Computed values

With DFT-r2SCAN, we obtain for self-trapped holes (a peroxide at charge +2) in amorphous In-Ga-Zn oxide (In:Ga:Zn = 1:1:4) (on atoms within a few Å of an O site at the top of the valence band, originally bonded to Zn at 1.87 Å, Zn at 1.94 Å, Zn at 1.96 Å) (remark: a learned potential made the glass; not checked against measurements, and a related check on crystals missed; a single hole may be bound too weakly; one site in one model; a lower form of another sort isn't counted; the holes would rather be in the valence band) a correlation energy U of -0.91 eV. With rev-vdW-DF2, we obtain for a stack of MoS2, MoS2 and WS2 (bottom to top) in AbA BaB CbC stacking (stacking written from the bottom layer up, anion sites capitalized, lattice mismatch fully accommodated by strain) (remark: not checked against measurements) a distance between neighboring atomic planes at the interface of layers 1 and 2 from the bottom of 3.041 Å and a distance between neighboring atomic planes at the interface of layers 2 and 3 from the bottom of 3.033 Å. Calculations on an In atom (bonded to 3 As at 2.57 to 2.58 Å; 3.1 Å from the defect's centre; 3.7 Å into the In0.5Ga0.5As from the interface) at an As vacancy (charge +1; 1.9 Å into the In0.5Ga0.5As from the interface) in a stack of Al2O3 on cation-terminated In0.5Ga0.5As(001) with PBEsol ΔSCF on HSE06 geometries (remark: atoms' shifts narrowly missed their lab check; one small model of the interface; the alloy is an ordered stand-in; not converged with the cell's size) yield an In 3d binding energy shift referenced to the average in the interior of defect-free In0.5Ga0.5As of 0.50 eV and an In 3d initial-state shift with respect to the average binding energy in the interior of the In0.5Ga0.5As without the defect of 0.51 eV. Calculations on the appearance of H⁺ from gaseous SiH(NCO) under electron impact (co-products: Si(NCO) + 2 e⁻) with B2GP-PLYP-D3(BJ)//ωB97X-D3(BJ) (remark: not checked against measurements) yield a minimum energy thermochemically required for the reaction at 0 K of 16.59 eV.